With MVS, we obtain for L10 PtMn a magnetic moment per atom of 0.0 μB per atom. With PBEsol, we obtain for CaMg5P4 in P-3m1 (remark: without LO-TO splitting) a highest Γ-point phonon frequency of 344 cm⁻¹. Calculations on Ga2Al2BN5 in Imm2 with MACE-MPA-0 (machine-learned potential) yield a lowest Γ-point phonon frequency excluding acoustic modes (imaginary reported as negative) of 101.3 cm⁻¹. Calculations on ZrV4W in F-43m with HSE06 yield a density of states N(E) averaged over approximately EF ± 0.2 eV of 1.075 states/eV per atom, a C11 of 179.4 GPa, a C12 of 221.9 GPa and a C44 of 28.92 GPa.